r²SCAN+rVV10 run on HF-exposed hydroxylated m-ZrO2(001) (starting surface 7.5 bridging OH/nm², HF uptake 7.5 per nm²), 1.07 nm² cell (remark: a rebuilt layer, which a real surface needn't reach) finished: q_O from Bader analysis before modification, averaged over surface O that will bond to 1 added H = -1.28 e, mean QTAIM (Bader) atomic charge of surface O in the modified surface, 1 added H attached = -1.26 e, d_bb(O–Zr), mean over intact back bonds, before modification, surface O bonded to 1 added H = 2.060 angstrom, mean interatomic distance along intact O–Zr back bonds in the modified surface, for surface O binding 1 added H = 2.238 angstrom
r2SCAN run on a-InGaZnO (In:Ga:Zn = 2:3:1), Ga atom (bonded to 4 O; to 5 O without the defect; 2.66 Å from the defect) at an O vacancy holding two H (charge +2; as one H on metal and a hydroxyl; the missing O was bonded to 2 In and 2 Ga; nearest metals Ga at 1.9 Å, Ga at 2.4 Å, In at 2.5 Å, In at 3.0 Å and In at 3.4 Å) (remark: not checked against measurements; a learned potential made the glass; without the cell's charged background, about 0.2 eV higher per unit of positive charge; with the core hole its sign may differ) finished: initial-state Ga 1s core-level shift (CLS) from the mean Ga binding energy in the defect-free film = 0.61 eV, initial-state chemical shift of the Ga 1s XPS binding energy from the same atom's defect-free value = 0.27 eV
RPBE at r²SCAN's lattice run on alpha-gallium nitride, phosphorus-vacancy pair (P_N–V_N), charge -1, Cs symmetry, local vibrational mode: the 2nd highest of 3, in a phonon gap (remark: its lab check passed, but had no case like this) finished: harmonic vibrational frequency = 435 cm⁻¹
HSE06-D3(BJ)//r²SCAN+rVV10 with a ωB97M-V cluster correction run on amorphous SiO2 with a surface OH density of 4.1 nm⁻², etch step (*O)2SiF2 + HCl(g) + NH3(g) → (*O)SiClF2 + *OH + NH3(g) (HCl breaking the Si-O back bond, with NH3 as the proton's relay; once the site has reacted with 1 HF), at the Si that starts bonded to F at 1.57, F at 1.58, O at 1.60 and O at 1.61 Å, whose 1.61 Å bond breaks, 1.45 nm² cell (remark: r2SCAN+rVV10 missed its lab check on barriers; a higher saddle may lie on the way; one patch of a glass that a learned potential made; one site of one small amorphous model; the saddle covers only a later part of the step; the surface is metastable, as it has a lower form) finished: barrier height relative to the separated reactants = -0.57 eV